Calculated properties

formula, symmetry, system, method, remark, result
CaAg2SiTe4, I-42m, -, r2SCAN meta-GGA, -, E_form -0.50 eV atom⁻¹
Li2ClBr, P-4m2, 2 GPa, DFT (PBEsol), -, "lowest Γ-point phonon frequency excluding acoustic modes (imaginary reported as negative) 77.36 cm⁻¹; ε∞ (isotropic average) 2.795; n_avg (long-wavelength limit, mean over directions) 1.672; Δn (ne − no) -0.002"
PdNiPt2Si2, P-4m2, -, HSEsol+SOC, -, average volume per atom 13.2 Å³ per atom
NbAg3SeTe3, R3m, -, PET-OMat-S (machine-learned potential), without LO-TO splitting, top zone-centre optical mode 285 cm⁻¹
Pt2YMg2, I4/mmm, -, HSE06 hybrid DFT, -, density of states N(E) averaged over approximately EF ± 0.2 eV 0.372 states/eV per atom
DyNaS2, R-3m, "under biaxial strain of +2% in the (11-20) plane, other dimensions fixed", DFT (PBEsol), without LO-TO splitting, top zone-centre optical mode 256 cm⁻¹
KNa3Pt2H4, P-4m2, -, MGGAC, -, calculated smallest valence-to-conduction band gap at the same k-point 1.612 eV
TaScC2, R-3m, -, DFT (PBEsol), -, bulk elastic modulus 248 GPa
BaNaP, P-62m, -, DFT-LDA, -, E_form -0.83 eV atom⁻¹
WMo3SSe7, Pm, -, HSE06 hybrid DFT, -, calculated smallest valence-to-conduction band gap at the same k-point 1.580 eV
sphalerite-type cadmium selenide, -, -3% equibiaxial strain in (111), bond-order (force field), -, strain energy per atom 16.70 meV/atom; direction-averaged in-plane stress σip (positive for tension) -3.399 GPa
Sr2CaLaIr, P4/mmm, -, BLYP, -, average volume per atom 40.6 Å³ per atom
orthorhombic tin monosulfide, Pnma, -0.75% equibiaxial strain in (001), MS1, doubtful: the cell may not be fully relaxed, strain energy per atom -0.883 meV/atom; direction-averaged in-plane stress σip (positive for tension) -0.075 GPa
GeSi8C, R3m, +0.5% equibiaxial strain in (10-10), DFT-LDA, -, calculated band-gap energy 0.00 eV
KBiZr2O6, P4mm, -, DFT (PBEsol), -, lowest Γ-point phonon frequency excluding acoustic modes (imaginary reported as negative) -58.42 cm⁻¹
HfZnIn, P63/mmc, -, DFT (PBEsol), -, density of states N(E) averaged over approximately EF ± 0.2 eV 0.365 states/eV per atom; GH 66.72 GPa; aggregate Young's modulus Y (VRH) 167.0 GPa; elastic tensor component C11 191.8 GPa; elastic tensor component C12 79.36 GPa; elastic tensor component C13 69.13 GPa
CsNaK4I6, C2/m, -, PET-OMAD-S+D3(BJ) (machine-learned potential), -, bulk elastic modulus 14 GPa
BeZn4SeTe4, Imm2, +1.5% biaxial strain in the (100) plane, r2SCAN meta-GGA, -, average volume per atom 26.7 Å³ per atom
AlZn2Mo, P4/mmm, sheared by +1.5% between the [100] and [001] axes, DFT (PBEsol), -, density of states N(E) averaged over approximately EF ± 0.2 eV 0.653 states/eV per atom; mean Fermi speed 3.352 10⁵ m/s; strain energy per atom 1.060 meV/atom; tangential stress 1.593 GPa
Ti3Sn, Pm-3m, -, DFT-LDA, -, average volume per atom 16.9 Å³ per atom
In2CuTi2Zr, I4/mmm, -, AM05, -, density of states N(E) averaged over approximately EF ± 0.4 eV 0.989 states/eV per atom
V7W, I4/mmm, -, HSE06 hybrid DFT, without LO-TO splitting, top zone-centre optical mode 280 cm⁻¹
WTa3, P4/mmm, -, BLYP, -, average volume per atom 18.1 Å³ per atom
AgNi2Ru, R-3m, at the lattice parameters of CoNi2Ag, r2SCAN meta-GGA, -, density of states N(E) averaged over approximately EF ± 0.2 eV 0.997 states/eV per atom